[r2SCAN meta-GGA] TaNb3Pt12 (Fmm2): formation energy per atom = -0.73 eV atom⁻¹
[r2SCAN meta-GGA] (110) half-Heusler TiNiSb surface, 10.4 Å thick layer: near-Fermi-level density of states (DOS, window half-width ≈ 0.2 eV) = 0.578 states/eV per atom
[GGA-PBEsol] cubic Ra₂CaPtO₆ (Fm-3m, no. 225), neutral Ra on the Ca site, 40-atom host supercell, chemical potentials taken from the elemental phases: defect formation enthalpy ΔHf = 4.06 eV
[PET-OMat-S (machine-learned potential)] (100) tetragonal AuAg₂In surface (I-4m2, no. 119), 4.2 Å thick layer: surface energy per unit area = 0.66 J/m2
[WC] hexagonal RbMnBr₃ (rubidium manganese tribromide) (P6₃/mmc, no. 194) (remark: not the ground state): total magnetic moment per atom = 1.00 μB/atom
[r2SCAN meta-GGA] skutterudite ThPt₄Ge₁₂, neutral interstitial Th, 34-atom host supercell, chemical potentials taken from the elemental phases: defect formation enthalpy ΔHf = 0.26 eV
[GGA-PBEsol] hexagonal Hf₄GeC₂S (P-6m2, no. 187): near-Fermi-level density of states (DOS, window half-width ≈ 0.4 eV) = 0.280 states/eV per atom
[HSEsol] tetragonal FePt₂Ni (P4/mmm, no. 123), Cd dopant on a Ni site, x_Cd = 12.5%: near-Fermi-level density of states (DOS, window half-width ≈ 0.4 eV) = 0.287 states/eV per atom, spin polarization near the Fermi level = -40.35 %, net spin magnetic moment per cell = 42.53 μB, maximum site-projected spin moment = 3.724 μB
[GGA-PBEsol] (001) orthorhombic InSn surface (Pmmn, no. 59), 20.1 Å thick layer: surface energy per unit area = 0.46 J/m2
[r2SCAN meta-GGA] monoclinic PdAuCu₂In₄Sn₈ (C2/m, no. 12): formation energy per atom = 0.02 eV atom⁻¹
[r2SCAN meta-GGA] In5Ga2P6As (R3m), neutral In vacancy (site 1 of 5), 42-atom cell (remark: doubtful: the moment doesn't fit the electron count, so bands are partly filled on this k-mesh): computed E_gap (HOMO-LUMO) = 0.000 eV
[r2SCAN meta-GGA] Co7Ni (Fm-3m): total magnetic moment per atom = 1.68 μB/atom
[GGA-PBEsol] monoclinic Sc₄BiSe₂ (P2₁/m, no. 11), Sb dopant on a Bi site, 1 in every 4 substituted: substitutional energy = -0.57 eV
[PBEsol+U] MgMn₂O₈, two-dimensional structure: E_vac − E_VBM = 8.35 eV
[r2SCAN meta-GGA] (10-10) hexagonal Ru₃Ir surface (P6₃/mmc, no. 194), 9.3 Å thick layer: average nearest-neighbor distance ⟨dNN⟩ = 2.612 angstrom, film thickness (nucleus to nucleus) = 7.564 angstrom, minimum atomic pair distance r_min = 2.593 angstrom
[r2SCAN+D3(BJ)] monoclinic W₂Se₃Te (P2/m, no. 10), I dopant on a Te site, 1 in every 4 substituted: lattice parameter a = 5.801 angstrom, unit-cell parameter b = 3.353 angstrom, cell length c = 13.43 angstrom, mean dopant–neighbour distance over the 3 closest atoms = 2.800 angstrom, relative change in mean atomic volume = -0.019 %